Calculations on KNa2P (Fm-3m) with LAK yield an energy of formation of -0.41 eV per atom.
Calculations on Pt3CTe (P21/c) with r2SCAN+rVV10 yield an energy of formation of -0.05 eV per atom.
Calculations on Zn2Sb2S5 (C2/c) with r2SCAN+rVV10 yield an energy of formation of -0.55 eV per atom.
Calculations on Zn2Al2PN5 (Cc) with r2SCAN+rVV10 yield an energy of formation of -1.02 eV per atom.
With r2SCAN+U, we obtain for CsCu4MgCoF18 (Pmmm) an energy of formation of -2.06 eV per atom.
With r2SCAN, we obtain for Sr3Au2O4 (P4/nmm) an energy of formation of -1.81 eV per atom.
With r2SCAN+rVV10, we obtain for Sr3MgAs6O18I2 (P3) an energy of formation of -1.94 eV per atom.
Calculations on orthorhombic CaGe2O5 with r2SCAN yield an energy of formation of -2.28 eV per atom.
With r2SCAN+rVV10, we obtain for Ga2Te (P-3m1) an energy of formation of -0.15 eV per atom.
Calculations on ZnSi2O5 (P21) with r2SCAN yield an energy of formation of -2.67 eV per atom.
Calculations on YGaMoO6 (P21) with r2SCAN yield an energy of formation of -2.61 eV per atom.
With r2SCAN+rVV10, we obtain for Nb3Rh2As2 (Pnma) an energy of formation of -0.63 eV per atom.
With r2SCAN, we obtain for FeCoGe4 (P4/nbm) an energy of formation of 0.11 eV per atom.
Calculations on CdGaBiSe (P63mc) with r2SCAN+rVV10 yield an energy of formation of -0.34 eV per atom.
With r2SCAN+rVV10, we obtain for NbP2Se7 (R-3c) an energy of formation of -0.15 eV per atom.
With revTPSS, we obtain for Fe3Co3Be2 (P4mm) an energy of formation of -0.11 eV per atom.